Calculated properties

compound & case & method & Bader charge of the reacting Hf atom in the activated complex [e] & Bader charge of the reacting O atom in the activated complex [e] & Bader charge of the reacting C atom in the activated complex [e] & Bader charge of the reacting F atom in the activated complex [e] \\
\hline
bare monoclinic HfO2(-111) & etch step CHF3(g) → CF2 (near the surface, with no covalent bond to it) + F (on 1 Hf) + H (on 1 O) (CHF3 breaking its C-F bond), 1.31 nm² cell & r2SCAN+rVV10 & 2.77 & -1.30 & 1.40 & -0.67 \\